DFT results

| Compound | Symmetry | System | Method | Static dielectric constant ε0 | experiment |
|---|---|---|---|---|---|
| double perovskite strontium magnesium tungstate | #87 | at 20 GPa | DFT-PBE | 15.4 | - |
| cubic potassium hexafluorosilicate | - | - | DFT-PBEsol | 6.1 | - |
| monoclinic ScYSi2O7 | #5 | +3.6% biaxial strain in the (001) plane, other dimensions held | DFT-PBEsol | 12.6 | - |
| cubic strontium pyrotantalate (Sr2Ta2O7) | #227 | on the lattice of Ca2Ta2O7 | DFT-PBE | 47.1 | - |
| trigonal Bi2SrO6 | #162 | - | DFT-PBEsol | 11.6 | - |
| trigonal Zr2HfPb3O9 | #156 | -1.5% biaxial strain in the (0001) plane | DFT-PBEsol | 50.3 | - |
| sulvanite-type Cu3TaSe4 | P-43m | +2.4% uniaxial strain along [111], other dimensions held | DFT-PBEsol | 7.5 | - |
| thorianite (thorium dioxide) | - | +2% biaxial strain in the (001) plane | DFT-r2SCAN | 23.3 | unstrained ThO2 (Fm-3m): static permittivity = 18.9 (298 K, at 300 kHz) |
| trigonal ordered Sc0.5Al0.5N | #156 | on the lattice of GaAlN2 | DFT-PBE | 10.4 | - |
| trigonal Al3Ga2InN6 | #156 | -0.8% biaxial strain in the (10-10) plane | DFT-r2SCAN | 9.3 | - |
| monoclinic ordered Mg0.25Cd0.5Zn0.25S | #6 | - | DFT-PBEsol | 8.6 | - |
| WMoS4 | P-6m2 | at 1 GPa | PBE+D3(BJ) | 12.5 | - |